formula & symmetry & theory & result \\
\hline
TiAu2Zn & P4/mmm & r2SCAN & second-order elastic constant C$_{11}$ 183 GPa; second-order elastic constant C$_{12}$ 117 GPa; second-order elastic constant C$_{13}$ 126 GPa; second-order elastic constant C$_{33}$ 172 GPa; second-order elastic constant C$_{44}$ 72.0 GPa; second-order elastic constant C$_{66}$ 58.1 GPa \\
Ba$_2$RhCu & No. 194 & r2SCAN+rVV10 & Re(ε) at 633 nm 3.4; imaginary part of the dielectric constant at a wavelength of 633 nm 12 \\
Ce$_2$Th$_3$PuP$_6$ & No. 12 & r2SCAN & absolute local spin moment on Ce including SOC 0.89 Bohr magnetons; absolute local spin moment on Pu including SOC 4.65 Bohr magnetons; net μ$_{spin}$ (SOC) 3.24 μB per formula unit \\
Ti$_2$NbP$_2$ & No. 127 & r2SCAN & spectral reflectance R(λ) at 450 nm 46 %; spectral reflectance R(λ) at 550 nm 49 %; spectral reflectance R(λ) at 633 nm 52 %; spectral reflectance R(λ) at 650 nm 53 % \\
LiAgPb$_2$F$_6$ & No. 148 & r2SCAN shifted to the HSE06 gap+SOC & direct optical absorption onset E$_{onset}$ at 1 μm⁻¹ 4.91 eV; calculated offset of the absorption onset above the band gap 0.21 eV; direct optical absorption onset E$_{onset}$ at 10 μm⁻¹ 5.75 eV; optical absorption coefficient for vertical transitions at a wavelength of 589 nm 0.00 per μm; ideal solar cell efficiency for a 0.5 μm thick absorber with direct absorption only 0.0 % \\
Mn3PdPt4 & Cmmm & r2SCAN & 3d orbital population per Mn atom (occupied states) 5.5; centre of gravity of the occupied Mn 3d states with respect to the Fermi energy -3.06 eV; 4d orbital population per Pd atom (occupied states) 9.3; centre of gravity of the occupied Pd 4d states with respect to the Fermi energy -2.94 eV; 5d orbital population per Pt atom (occupied states) 9.1; centre of gravity of the occupied Pt 5d states with respect to the Fermi energy -3.29 eV \\
Ta$_2$Rh$_4$Zn$_3$ & No. 12 & r2SCAN & incompressibility 208 GPa \\
La$_2$Pd$_2$Cu$_3$ & No. 12 & r2SCAN & smallest copper–copper separation d$_{min}$ 2.36 Å; minimum palladium–copper bond distance d$_{min}$ 2.59 Å; minimum lanthanum–copper bond distance d$_{min}$ 3.02 Å \\
TaSeBr & No. 12 & r2SCAN+rVV10 & calculated bandgap energy 0.00 eV \\
TiFe$_4$Si$_2$ & No. 136 & r2SCAN+SOC & MAE per unit volume -1.53 MJ/m³; E$_{MAE}$ -0.21 meV per magnetic atom; μ₀M_spin 1.15 T \\
LaCo$_3$Si$_2$ & No. 74 & r2SCAN & 5d orbital population per La atom (occupied states) 2.5; centre of gravity of the occupied La 5d states with respect to the Fermi energy -2.86 eV; 4f orbital population per La atom (occupied states) 0.3; centre of gravity of the occupied La 4f states with respect to the Fermi energy -1.78 eV; 3d orbital population per Co atom (occupied states) 8.0; centre of gravity of the occupied Co 3d states with respect to the Fermi energy -1.71 eV \\
Sr$_2$Ca$_6$Mg & No. 187 & r2SCAN & V/N 44.1 Å³ per atom \\
Zr4AgN2 & No. 63 & r2SCAN & free-carrier plasma frequency 2.90 eV; v$_F$,rms 3.91 ×10⁵ m/s; resistivity–mean free path product (ρλ) 23.5 ×10⁻¹⁶ Ω m²; minimum plasma frequency 2.41 eV; maximum plasma frequency 3.50 eV; figure of merit ρλ along the optimal transport axis 16.8 ×10⁻¹⁶ Ω m² \\
Ti$_4$ZnC$_2$S & No. 187 & r2SCAN & calculated bandgap energy 0.00 eV \\
cubic Cl$_{6}$GeMgRb$_{2}$ & Fm$\bar{3}$m & r2SCAN+rVV10 & ΔH$_f$ -1.90 eV atom⁻¹ \\
La$_3$PdAl$_3$Si$_2$ & No. 189 & r2SCAN & ΔH$_f$ -0.73 eV atom⁻¹ \\
Rb2VS3 & C2/m & r2SCAN+rVV10 & V/N 29.5 Å³ per atom \\
C$_5$H$_5$ClN$_2$ & No. 14 & r2SCAN+rVV10 shifted to the HSE06 gap & refractive index at 589 nm at 17° to the c axis 1.79; real part of the refractive index for E ∥ b at 589 nm 1.86; index of refraction at 17° to the a-axis for a wavelength of 589 nm 1.93 \\
Sr$_2$MgPt$_4$As$_3$ & No. 115 & r2SCAN & Fermi-level density of states 0.47 per eV per atom \\
Lu3NiRh2 & P4/mmm & r2SCAN & average QTAIM charge of Lu 1.50 e; average QTAIM charge of Ni -1.36 e; average QTAIM charge of Rh -1.57 e \\
Sc2AuZn & Pmmn & r2SCAN & Re(ε) at 633 nm 0.82; imaginary part of the dielectric constant at a wavelength of 633 nm 13 \\
Ca$_3$CoIrO$_6$ & No. 15 & r2SCAN+U & incompressibility 128 GPa \\
RbLiGe$_2$Cl$_6$ & No. 15 & r2SCAN+rVV10 & average QTAIM charge of Rb 0.88 e; average QTAIM charge of Li 0.91 e; average QTAIM charge of Ge 1.14 e; average QTAIM charge of Cl -0.68 e \\
HoLu$_2$N$_3$ & No. 164 & r2SCAN & V/N 13.6 Å³ per atom \\